Calculated properties

[r2SCAN+rVV10] KPrSiS4 (space group P21), (10-4) facet, outermost layer K (out of K2Pr2Si2), subsurface S, a half-occupied layer of K2Pr2Si2, 2 S, S, S, S, 2 S, KPr2Si2 (out of K2Pr2Si2) and 2 S: specific surface energy = 0.40 J m⁻²
[HSE06] Ti3Sn7O20 (space group Cmmm), Nb on the Ti site, at fractional coordinates (0, 0.5, 0.3), position 4l (remark: further charges may be stable): charge-state transition level (0/+) referenced to the VBM = 2.88 eV, charge-state transition level (0/+) under the CBM = 0.82 eV
[r2SCAN+rVV10 with HSE06 band edges] MgHgSe2 (space group P3m1), Mg vacancy, in the growth that favours it most: defect formation energy E^f for a mid-gap Fermi level = 1.64 eV
[r2SCAN with HSE06 band edges] M'-lutetium tantalate, O self-interstitial: N_unpaired (q = +2) = 0.00, N_unpaired (q = +1) = 1, N_unpaired (q = 0) = 0.00, N_unpaired (q = -2) = 0.00
[r2SCAN] Y6In2N (space group Fm-3m), (111) facet, outermost layer Y3In, subsurface N: surface relaxation Δz of the outer Y atoms (relative to the slab center, outward positive) = 0.04 Å, surface relaxation Δz of the outer In atoms (relative to the slab center, outward positive) = -0.11 Å
[HSE06] Sr2PO3N (space group Pnma), (101) facet, outermost layer 2 O, subsurface Sr, from the bulk band edges: electron affinity = -0.14 eV
[r2SCAN] Rh3Se8 (space group R-3), (02-21) facet, outermost layer 3 Se, subsurface Se: vacuum work function = 5.70 eV
[r2SCAN+rVV10 with HSE06 band edges] C6H4CsNO3 (space group P21/c), Cs vacancy defect (remark: further charges may be stable): ZPL (e⁻ capture at q = 0) = 2.42 eV, reorganisation energy λ for electron capture by a centre of charge 0 = 1.02 eV, average vibrational quantum for electron capture by a centre of charge 0 = 99 meV, classical barrier for electron capture by multiphonon emission at a center of charge 0 = 0.47 eV, luminescence peak if a centre of charge 0 captures an electron radiatively = 1.39 eV, luminescence band width at room temperature for capture of an electron by the defect with charge 0 = 0.77 eV
[r2SCAN+rVV10] SrAgBi (space group P63/mmc), (10-10) surface, ending in half a plane of Sr over AgBi: specific surface energy = 0.98 J m⁻²
[r2SCAN+rVV10] Cd2Zn2TeSe3 (space group C2), neutral Zn vacancy, Zn-rich: ΔM_net = 0.0 μB
[r2SCAN] SrLaRh4 (space group F-43m), (100) facet, outermost layer a half-occupied layer of Sr, subsurface 2 Rh: surface relaxation Δz of the outer Sr atoms (relative to the slab center, outward positive) = 0.05 Å
[r2SCAN] KNdW2O8 (potassium neodymium tungstate) (space group C2/m), (11-1) facet, outermost layer O, subsurface O, O and WO2: surface relaxation Δz of the outer O atoms (relative to the slab center, outward positive) = 0.38 Å
[HSE06] SrRh2F11 (space group I4/mcm), (110) facet, outermost layer 4 F, subsurface Rh2F4, from the bulk band edges: electron affinity = 9.20 eV
[r2SCAN] La2CrN4 (space group Pnma), (001) facet, outermost layer La, subsurface 2 N, from the bulk band edges: electron affinity = 1.46 eV
[r2SCAN+rVV10] La5Bi3 (space group P63/mcm), (0001) facet, outermost layer a half-occupied layer of La, subsurface La3Bi3: specific surface energy = 0.88 J m⁻²
[r2SCAN] Sr2RhF7 (space group P21/c), (001) facet, outermost layer Sr, subsurface F, F and F: height of occupied surface states above the valence-band maximum (VBM) = 0.29 eV, E_CBM − E_SS (lowest unoccupied surface state) = 0.30 eV, azimuthally averaged tensile surface stress = 0.2 N/m